DFT results

[r2SCAN ΔSCF] amorphous Ga-Zn mixed oxide with a molar Ga-to-Zn ratio of 1:5, metal with a share of the trapped electrons at interstitial H (charge -1; with two electrons trapped on metals) (remark: not checked against measurements; a learned potential made the glass; some sites may ionize in a larger cell; most sites include a lasting rearrangement of the glass; most sites are probably less stable than at charge +1): scatter (1σ) of the core-level Zn 2p binding-energy shift (over 12 sites where that is Zn) = 0.31 eV
[HSE06 on r2SCAN geometries] amorphous InGaZnO4, In atom (bonded to 5 O; to 6 O without the defect; 2.24 Å from the defect) at an O vacancy (charge 0; the missing O was bonded to 3 In and 1 Ga; nearest metals In at 1.8 Å, In at 2.0 Å, In at 2.2 Å, Ga at 2.4 Å and Ga at 3.3 Å) (remark: such values missed their lab check, which had only other elements; a learned potential made the glass): quadrupole coupling C_Q of ¹¹⁵In = 111 MHz
[ωB97M-V/C-PCM//B3LYP-D4] the aqueous cleavage of the In-O bond of In(OH)2(H2O)-OSi(OH)3 (a cluster model of a silicate of In) by HF, 3 further explicit waters, etchant at 1 mol/L, a path on which the metal first binds the new group (remark: this method missed its lab check; includes the metal's uptake of water; the metal may hold too few waters; forms with a further bridge, which can be much lower, were left out): Gibbs energy of the reactant complex relative to the separated reactants (25 °C) = -38.1 kJ/mol, Gibbs energy of the first transition state relative to the separated reactants (In-F forms, 25 °C) = -26.3 kJ/mol, Gibbs energy of the first intermediate relative to the separated reactants (with the bond whole and a new group other than water on the metal, 25 °C) = -67.7 kJ/mol, Gibbs energy of the second transition state relative to the separated reactants (2 H transfers, 25 °C) = -39.6 kJ/mol, Gibbs energy of the second intermediate relative to the separated reactants (with the bond whole and a new group other than water on the metal, 25 °C) = -51.4 kJ/mol, Gibbs energy of the third transition state relative to the separated reactants (In-O breaks, 25 °C) = -31.6 kJ/mol
[DFT-r2SCAN] HfO2 (Pca2₁) doped with Ce at 6.25% of the cation sublattice, (001) film, εxx = εyy = +3%, single SQS cell (Hf30Ce2O64) (remark: not checked against measurements): mean static permittivity (at fixed strain) = 28.5, static permittivity normal to the film (at fixed strain) = 29.7, mean optical permittivity = 4.82, static permittivity along the long axis a (at fixed strain) = 21.3, static permittivity along b (at fixed strain) = 34.4, static permittivity along the polar axis c (at fixed strain) = 29.7
[transition-state theory on r2SCAN+rVV10] pristine Ru(0001), reaction Hf(NMe2)4 → C8H23HfN4* + H* (by C-H scission; Hf(NMe2)4 = tetrakis(dimethylamido)hafnium) at a full inhibitor layer of butanal (bound by butanal → C4H7O* + ½ H2; 3.8 per nm²), 1.57 nm² periodic slab, gas held at 10 Pa (remark: not checked against measurements; a product has no bond to the surface, and might desorb; assumes that the H is carried off; with estimated vibrations): log10 of the net rate per site in s⁻¹, ignoring competing reactions (150 °C) = -11.6, log10 of the net rate per site in s⁻¹, ignoring competing reactions (250 °C) = -10.7, log10 of the net rate per site in s⁻¹, ignoring competing reactions (350 °C) = -10.0
[r2SCAN+rVV10] InMe3 adsorbed on bare GaAs(110), coverage 0.74 per nm², intact (remark: partly dissociated, with a bond stretched by over 18%; at best metastable, as a reacted form is lower in r2SCAN+rVV10): shortest bond from adsorbate In to surface As = 2.70 Å, shortest bond from adsorbate C to surface Ga = 2.02 Å, largest change in In-C bond length on adsorption = 0.569 Å
[r2SCAN with spin–orbit coupling] tetragonal AgO (P4_2/mmc), relaxed using the r2SCAN functional: mean Fermi velocity = 3.97 ×10⁵ m/s
[r2SCAN+rVV10] hydroxylated α-cristobalite SiO2(101) surface with a single-silanol density of 4.9 OH/nm², etch step (*O)3Si(OH) + HBr(g) → (*O)3SiBr + H2O(g) (HBr replacing OH), 1.63 nm^2 surface supercell: zero-point correction to the activation barrier (from the adsorbed state) = 0.09 eV, zero-point correction to the transition-state energy (relative to the separated reactants) = 0.14 eV, zero-point correction to the adsorption energy before reaction = 0.05 eV, zero-point correction to the reaction energy (from the separated reactants to the separated products) = 0.05 eV
[r2SCAN-D4//ωB97X-D3(BJ)] gas-phase ligand-exchange reaction SiHCl3 + Si2H6 → SiH2Cl2 + SiH3SiH2Cl (remark: not checked against measurements): activation enthalpy at 298 K (from separated reactants, singlet path) = 171.2 kJ/mol
[DFT-r2SCAN] a regular Si-O bond near the interface of amorphous SiO2 on amorphous InGaZnO4 (model 2), 0.8 Å into the amorphous SiO2 from interface 2, total charge 0, reaction: Si-O + H2O → Si-OH + H-O (remark: one path at one site in one model; an end point may not be fully relaxed; more than one step, with one saddle converged; the path dips below its end; only H's modes are counted, with one too many at the saddle; not checked against measurements): zero-point correction to the forward barrier (with hydrogen) = -0.013 eV, zero-point correction to the forward barrier (with deuterium) = -0.009 eV, zero-point correction to the reverse barrier (with hydrogen) = 0.010 eV, zero-point correction to the reverse barrier (with deuterium) = 0.007 eV, zero-point correction to the reaction energy (with hydrogen) = -0.023 eV, zero-point correction to the reaction energy (with deuterium) = -0.017 eV
[transition-state theory on r2SCAN+rVV10] SiBCN (amorphous, 8 at% H, model formula Si28B24N54C8H10), one CH4 molecule, at the bottleneck of one cell, ring of 4 Si, 3 B and 7 N atoms, centered 1.54 Å from the nearest atom of the unperturbed glass, shortest contact H–B 1.56 Å (remark: not checked against measurements; the glass is a bond-switching model; may hold only below about 10^5 Pa; for the intact gas, which may also react with the glass; uncertain by an order of magnitude or more; a real film may be far more permeable): log10 of the permeability in mol/(m s Pa) (that cell's, dilute gas, 25 °C) = -101.0
[transition-state theory on rev-vdW-DF2//r2SCAN+rVV10] a-HfO2 with an OH site density of 6.7 sites/nm², reaction Si(nBu)(OH)3 → Si(nBu)(OH)2* + OH* (Si(nBu)(OH)3 = butyltrihydroxysilane), 1.19 nm² periodic slab, gas held at 10 Pa (remark: this method missed its lab check on sticking probabilities; one patch of a glass that a learned potential made; other bonds change too; the product can fall back, so it assumes a further step that takes 1 s; with estimated vibrations): log10 of the net rate per site in s⁻¹, ignoring competing reactions (150 °C) = -8.3, log10 of the net rate per site in s⁻¹, ignoring competing reactions (250 °C) = -8.0, log10 of the net rate per site in s⁻¹, ignoring competing reactions (350 °C) = -9.3, log10 of the net rate per site in s⁻¹, ignoring competing reactions (450 °C) = -10.3